First-principles data

With r²SCAN, we obtain for silicon at a Σ = 19 (331)[1-10] symmetrical tilt boundary in an fcc aluminum bicrystal (substituted for Al where the boundary is most open, one solute atom per 0.87 nm² of grain boundary) (remark: this method missed its lab check) a segregation energy ΔE_seg from a bulk Al substitutional site (negative if bound) of 0.06 eV.